DFT results

According to a mean-field microkinetic model on rev-vdW-DF2 (worse than guessing on published processes), AB-type thermal ALD of Ru on the Ru(0001) surface (A = Ru(cymene)(TMM), B = CH$_{3}$CH$_{2}$OH) (doses: 10 Pa for 2 s then 100 Pa for 10 s, with 5 s purges, cymene: p-cymene, tmm: trimethylenemethane) (remark: this model missed its lab check; the model has no sink for the precursor's carbon, so any that stays limits growth; no growth of Ru, with solid C favoured; that may be false, as this functional puts deposition too far uphill) has a net areal density of Ru atoms added per cycle at 100 °C of 0.00 atoms/nm², a net areal density of Ru atoms added per cycle at 200 °C of 0.00 atoms/nm², a net areal density of Ru atoms added per cycle at 300 °C of 0.00 atoms/nm² and a net areal density of Ru atoms added per cycle at 400 °C of 0.00 atoms/nm². According to a mean-field microkinetic model on RPBE//rev-vdW-DF2 (worse than guessing on published processes), thermal ALD of RuSi on Ru/Si-terminated CsCl-type RuSi(110) from Ru(acac)2(CO)2, then SiH2Cl2 (doses: 10 Pa for 2 s then 100 Pa for 10 s, with 5 s purges, acac: acetylacetonate) (remark: this model missed its lab check; the model has no sink for the precursor's carbon, so any that stays limits growth; some by-products' volatility is assumed; saturation is unsure, as dense layers rebuild the surface; no growth of RuSi; that may be false, as this functional puts deposition too far uphill) has a net areal density of Ru atoms added per cycle at 100 °C of 0.00 atoms/nm², a net areal density of Si atoms added per cycle at 100 °C of 0.00 atoms/nm², a net areal density of Ru atoms added per cycle at 200 °C of 0.00 atoms/nm², a net areal density of Si atoms added per cycle at 200 °C of 0.00 atoms/nm², a net areal density of Ru atoms added per cycle at 300 °C of 0.00 atoms/nm² and a net areal density of Si atoms added per cycle at 300 °C of 0.00 atoms/nm².